DFT results

With HSE06+SOC, we obtain for the ZnO/Mg0.25Cd0.0625Zn0.6875O interface, pseudomorphic on ZnO(10−10) a conduction band step from ZnO to Mg0.25Cd0.0625Zn0.6875O of 0.179 eV, a calculated energy gap of ZnO of 2.47 eV and a calculated energy gap of Mg0.25Cd0.0625Zn0.6875O of 2.88 eV.

Calculations on the GaSb0.125As0.875/Al0.25Ga0.75As0.625Sb0.375 interface, pseudomorphic on GaAs(001) with HSE06+SOC yield a conduction band step from GaSb0.125As0.875 to Al0.25Ga0.75As0.625Sb0.375 of 0.338 eV, a valence band step from Al0.25Ga0.75As0.625Sb0.375 to GaSb0.125As0.875 of -0.215 eV, a calculated energy gap of GaSb0.125As0.875 of 1.06 eV and a calculated energy gap of Al0.25Ga0.75As0.625Sb0.375 of 1.18 eV.

Calculations on the In0.125Al0.625Ga0.25As/In0.1875Al0.375Ga0.4375As interface, pseudomorphic on InP(001) with HSE06+SOC yield a conduction band step from In0.125Al0.625Ga0.25As to In0.1875Al0.375Ga0.4375As of -0.277 eV, a valence band step from In0.1875Al0.375Ga0.4375As to In0.125Al0.625Ga0.25As of -0.0934 eV, a calculated energy gap of In0.125Al0.625Ga0.25As of 1.58 eV and a calculated energy gap of In0.1875Al0.375Ga0.4375As of 1.21 eV.

Calculations on the Ge0.28125Si0.71875/Ge0.34375Si0.65625 interface, pseudomorphic on Si(001) with HSE06+SOC yield a conduction band step from Ge0.28125Si0.71875 to Ge0.34375Si0.65625 of 0.0254 eV, a valence band step from Ge0.34375Si0.65625 to Ge0.28125Si0.71875 of -0.0647 eV, a calculated energy gap of Ge0.28125Si0.71875 of 0.915 eV and a calculated energy gap of Ge0.34375Si0.65625 of 0.875 eV.